CuPt-ordered InGaSb2 [R3m] by DFT-LDA (remark: doubtful) → density of states within about 0.2 eV of the Fermi level 0.027 states/eV per atom
Pr2SnGe2 [P4/mbm] by MACE-MPA-0 (machine-learned potential) → energy of formation -0.76 eV/atom
BiPdSb [#2] by PET-OMat-S (machine-learned potential) → volume 24.9 Å³/atom
HfZr2TiN4 [P2/m], Cl substituting for N (next to 2 Hf, 1 Ti and 3 Zr), 1 in 16 by DFT (PBEsol) → density of states within about 0.4 eV of the Fermi level 0.360 states/eV per atom
fluorite CaF2, sulfur-on-fluorine substitution (S_F), site fraction 1/32 by PBE+D3 (remark: doubtful: it includes the strain energy of another functional's geometry) → substitution energy 7.05 eV
Co6Ir (100) [#12], film 8.2 angstroms in thickness by DFT (PBE) → work function 4.33 eV
MgCdCr4Se8 [F-43m] by r2SCAN0 → calculated band gap 2.19 eV
Na2O3Zn2 [#96], chlorine-on-oxygen substitution (Cl_O) (4-fold site), site fraction 1/12 by SevenNet-l3i5 (machine-learned potential) → substitution energy 1.23 eV
cuprite (Cu2O) by r2SCAN meta-GGA → lattice constant a 4.258 Å; vs measured: a = 4.27 Å (cuprite)
ordered FeS0.5Se0.5 [#99], sheet, layer count 1 by DFT (PBE) (remark: doubtful: it includes the strain energy of another functional's geometry) → energy of formation -0.37 eV/atom
HgZnSSe [P3m1], neutral Zn vacancy (next to 3 S and 1 Se), 32-atom cell by DFT (PBEsol) → mean outward shift of the defect site's first shell of neighbours -0.009 Å, largest shift of a host atom 0.188 Å
zinc blende SeZn (110), film 10.0 angstroms in thickness by r2SCAN meta-GGA → calculated band gap 2.33 eV; vs measured: bulk SeZn (sphalerite, F-43m): band gap 2.58 eV (at Γ)
MgO6SbV [#8] by DFT (PBEsol) → volume 11.7 Å³/atom
HfLi2Na6O6 [#1] by SevenNet-0 (machine-learned potential) (remark: doubtful: the cell and its end members may not have kept one structure) → energy of mixing from Li8HfO6 and Na8HfO6 in the R-3 structure -8.681 meV/atom
OsS2 (100) [#58], film 9.0 angstroms in thickness by DFT-LDA (remark: doubtful: it includes the strain energy of another functional's geometry) → surface energy 2.53 J/m2
Si3GeO8 [Cmmm], Bi substituting for Si (site 2 of 2), 1 in 6 by r2SCAN meta-GGA → net spin moment of the cell 0.981 μB, largest spin moment on one atom 0.179 μB
Al2In3N6Sc (010) [#12], film 14.1 angstroms in thickness by PET-MAD-S 1.6 (machine-learned potential) → surface energy 2.36 J/m2
Mo2Ti (010) [#11], film 11.0 angstroms in thickness by PET-OMat-S (machine-learned potential) → surface energy 2.38 J/m2
Se4TaW [#12] by PBE+D3(BJ) → lattice constant a 25.93 Å, lattice constant b 3.355 Å, lattice constant c 5.811 Å, density 9.174 g/cm³, mean distance to the nearest neighbour 2.552 Å, β of the conventional cell 102.9 °; vs measured: W0.50Ta0.50Se2 (alloy, CdCl2 type, R-3m): density 8.999 g/cm³ (powder, X-ray density)
SrMgO2 [Pnma], (001) surface, 5.4 Å film by DFT (PBEsol) → mean distance to the nearest neighbour 2.020 Å, distance between the film's outermost nuclei 4.202 Å, shortest distance between two atoms 1.875 Å
ordered PbSe0.25Te0.75 [#123], antimony-on-tellurium substitution (Sb_Te) (site 2 of 2), 8.33% Sb-doped by DFT-LDA (remark: doubtful: the moment doesn't fit the electron count, so bands are partly filled on this k-mesh) → net spin moment of the cell 0.643 μB, largest spin moment on one atom 0.163 μB
AgAs2AuK4 [#12] by PET-MAD-S 1.6 (machine-learned potential) → bulk modulus 24 GPa
MgPbSSe [#160] by HSE06@PBE → calculated smallest direct gap 1.643 eV
zinc blende Si0.5Ge0.5 (110) [#216], 9.8-Å-thick slab passivated with hydrogen by HSEsol → electron affinity 3.30 eV